Compound & Space group & Case & Functional & Remark & Result \\
\hline
Fe$_{2}$CoNi & Pmmm & - & LAK & - & density of states within about 0.2 eV of the Fermi energy 0.762 states/eV per atom; average Fermi velocity 3.662 10⁵ m/s; spin polarization P close to the Fermi level -69.56 %; highest spin magnetic moment among all atomic sites 2.894 μ_B \\
ZnGeSn$_{2}$N$_{4}$ & I$\bar{4}$ & - & TPSS & - & density of states within about 0.2 eV of the Fermi energy 0.153 states/eV per atom \\
TaWCSi & R3m & on the lattice of TaNbCSi & GGA-PBEsol & - & density of states within about 0.2 eV of the Fermi energy 0.721 states/eV per atom; average Fermi velocity 4.099 10⁵ m/s \\
BaSi$_{2}$ & P6/mmm & - & r²SCAN & - & density of states within about 0.2 eV of the Fermi energy 0.579 states/eV per atom; average Fermi velocity 5.871 10⁵ m/s \\
NaCl-type LaS & - & - & GGA-PBEsol & - & density of states within about 0.2 eV of the Fermi energy 0.531 states/eV per atom; average Fermi velocity 7.451 10⁵ m/s; intraband plasma frequency ω$_{p}$ (isotropic average) 5.970 eV; directionally averaged resistivity–mean free path product 10.95 10⁻¹⁶ Ω m² \\
hcp Zn & - & +1% uniaxial strain along [0001] & r²SCAN & - & density of states within about 0.2 eV of the Fermi energy 0.178 states/eV per atom; average Fermi velocity 15.08 10⁵ m/s; uniaxial stress σ (positive in tension) 1.417 GPa \\
TiVSiGe & Pmm2 & - & rSCAN & - & density of states within about 0.2 eV of the Fermi energy 0.562 states/eV per atom \\
Si$_{2}$GeC & P$\bar{4}$m2 & - & GGA-PBE & - & density of states within about 0.2 eV of the Fermi energy 0.197 states/eV per atom; average Fermi velocity 4.924 10⁵ m/s \\
Cu$_{6}$GaSn & Pmm2 & +1.6% biaxial strain in the (001) plane & GGA-PBEsol & doubtful: the k-mesh, or the interpolation on it, may be too coarse & density of states within about 0.2 eV of the Fermi energy 0.299 states/eV per atom \\
Al$_{2}$O$_{2}$Se & I4/mmm & - & LDA & - & density of states within about 0.2 eV of the Fermi energy 0.136 states/eV per atom \\
NbWSi4 & C2/m & - & r²SCAN & - & density of states within about 0.2 eV of the Fermi energy 0.247 states/eV per atom \\
HfRhGe & P$\bar{6}$2m & - & GGA-PBE & - & density of states within about 0.2 eV of the Fermi energy 0.687 states/eV per atom \\
ordered Sn$_{0.25}$Ge$_{0.75}$ & P$\bar{4}$m2 & - & WC & doubtful & density of states within about 0.2 eV of the Fermi energy 0.051 states/eV per atom \\
Y$_{3}$Hf$_{3}$CoHg$_{2}$ & Amm2 & -0.8% uniaxial strain along [010] & GGA-PBEsol & - & density of states within about 0.2 eV of the Fermi energy 1.274 states/eV per atom; strain-induced change in total energy 0.338 meV/atom; uniaxial stress σ (positive in tension) -0.503 GPa \\
TiSnS$_{2}$Se$_{2}$ & - & ultrathin sheet, on the lattice of HfSnS2Se2 & GGA-PBEsol & - & density of states within about 0.2 eV of the Fermi energy 0.187 states/eV per atom \\
PtBi2 & I4/mmm & +1% biaxial strain in the (001) plane & PBE+D3(BJ) & - & density of states within about 0.2 eV of the Fermi energy 0.449 states/eV per atom; strain-induced change in total energy 1.854 meV/atom; average in-plane stress (tensile positive) 1.081 GPa \\